First-principles data

crystal, space group, system, theory, remark, result
L11 PdPt (11-20), -, 9.8 Å film, DFT-LDA, -, DOS near EF (about ±0.2 eV) 2.052 states/eV per atom
monoclinic ordered NbAs0.75P0.25 (010), Cm, 5.1 Å film, WC, -, DOS near EF (about ±0.2 eV) 0.794 states/eV per atom
orthorhombic TiNiSi2 (titanium nickel silicide), Pmn2_1, "(100) surface, 3.8 Å film", DFT-LDA, -, DOS near EF (about ±0.2 eV) 0.615 states/eV per atom
orthorhombic TiNbSi4 (titanium niobium silicide), Amm2, -, rev-vdW-DF2, -, DOS near EF (about ±0.2 eV) 0.413 states/eV per atom
tetragonal Ti3Pd5 intermetallic, P4/mmm, -, r2SCAN meta-GGA, -, DOS near EF (about ±0.2 eV) 0.645 states/eV per atom
monoclinic Co3Al8 intermetallic, C2/m, "(100) surface, 12.1 Å film", GGA-PBE, -, DOS near EF (about ±0.2 eV) 0.377 states/eV per atom
tellurium, -, "(0001)-oriented film, about 12 Å thick, with S for the outermost Te", revPBE, doubtful, DOS near EF (about ±0.2 eV) 0.098 states/eV per atom
trigonal zirconium ditelluride, P-3m1, "two-dimensional crystal, 3 layers", DFT-LDA, -, DOS near EF (about ±0.2 eV) 0.333 states/eV per atom
orthorhombic ordered PtGe0.5Si0.5 (100), Pmn2_1, 9.1 Å film, RPBE, doubtful, DOS near EF (about ±0.2 eV) 0.405 states/eV per atom
RuC2, Pmmn, "(100) surface, 5.1 Å film", r2SCAN meta-GGA, "doubtful: the cells may differ in a second way, such as a distortion that only some of them made, so their differences needn't come from the stated change", DOS near EF (about ±0.2 eV) 0.587 states/eV per atom
B33 NiZr, Cmcm, -, r2SCAN meta-GGA, -, DOS near EF (about ±0.2 eV) 0.564 states/eV per atom; ⟨vF⟩ 3.512 10⁵ m/s
FeB-type lanthanum monosilicide, -, -, GGA-PBE, -, DOS near EF (about ±0.2 eV) 0.810 states/eV per atom
fcc copper, -, -, RPBE, -, DOS near EF (about ±0.2 eV) 0.304 states/eV per atom; ⟨vF⟩ 10.89 10⁵ m/s
bcc indium (111), -, 14.3 Å film, r2SCAN+rVV10, doubtful, DOS near EF (about ±0.2 eV) 0.397 states/eV per atom
orthorhombic VCoSi (vanadium cobalt silicide), Pnma, "(100) surface, 8.9 Å film", WC, -, DOS near EF (about ±0.2 eV) 0.800 states/eV per atom
orthorhombic HfFeSi (hafnium iron silicide), Pnma, "(010) surface, 3.9 Å film", r2SCAN meta-GGA, doubtful, DOS near EF (about ±0.2 eV) 0.990 states/eV per atom